- Nb2CS2, sheet: rev-vdW-DF2 work function 5.85 eV
- TaNbC2 in R-3m, (11-20) surface, 6.3 Å film: WC work function 3.89 eV
- TiWNi$_{2}$(110) slab in P4/mmm, film thickness 5.6 Å: GGA-PBEsol work function 4.17 eV
- ScPdZnAl in F-43m, (110) surface, 11.3 Å film: LDA work function 3.88 eV